r²SCAN gives BaHgZnF6 [P312, #149] a Zn quadrupolar coupling constant C_Q (absolute value) of 0.574 MHz, a highest NQR transition frequency for Zn of 0.172 MHz, a zz component of the F electric-field-gradient tensor in its principal axis system of -5.90 ×10²¹ V/m² and a (V_xx − V_yy)/V_zz at the F site of 0.50.
r2SCAN+U predicts that CsGdFeO3 [P21/m, #11] has a Gd quadrupolar coupling constant C_Q (absolute value) of 584 MHz, a highest NQR transition frequency for Gd of 336 MHz, a zz component of the Fe electric-field-gradient tensor in its principal axis system of 23.9 ×10²¹ V/m² and a (V_xx − V_yy)/V_zz at the Fe site of 0.33.
r²SCAN predicts that ZrTaSn [I4/mmm, #139] has a Ta quadrupolar coupling constant C_Q (absolute value) of 1011 MHz, a highest NQR transition frequency for Ta of 217 MHz, a zz component of the Sn electric-field-gradient tensor in its principal axis system of -3.07 ×10²¹ V/m² and a (V_xx − V_yy)/V_zz at the Sn site of 0.00.
r²SCAN predicts that VRu2Zn [Cmcm, #63] has a Ru quadrupolar coupling constant C_Q (absolute value) of 36.3 MHz, a highest NQR transition frequency for Ru of 10.2 MHz, a zz component of the Zn electric-field-gradient tensor in its principal axis system of -0.89 ×10²¹ V/m², a (V_xx − V_yy)/V_zz at the Zn site of 0.31, a Zn quadrupolar coupling constant C_Q (absolute value) of 2.61 MHz and a highest NQR transition frequency for Zn of 0.769 MHz.